Simulation summary

[r2SCAN+rVV10] orthorhombic Pd₃S(110) on a cubic Cr₃Si(110) substrate: work of separation = 5.15 J m⁻², shortest nearest-neighbour distance across the interface = 2.27 Å, interfacial contact potential = 0.78 eV
[r2SCAN+rVV10] tetragonal TiAl(101) on a SnSe(100) [Pnma] substrate: shortest nearest-neighbour distance across the interface = 2.43 Å, interface dipole = 0.13 eV